[r²SCAN] Pd7Ga3 (space group C2/m): rms displacement along one axis at 298 K (Pd) = 0.084 Å, rms displacement along one axis at 298 K (Ga) = 0.094 Å
[r²SCAN] rhombohedral BiSc₆O₁₂ (space group R3̄): rms displacement along one axis at 298 K (Bi) = 0.060 Å, rms displacement along one axis at 298 K (Sc) = 0.078 Å, rms displacement along one axis at 298 K (O) = 0.090 Å